DFT results

* Cd3PI3 [Pm]: B1WC calculated minimum vertical band gap 2.293 eV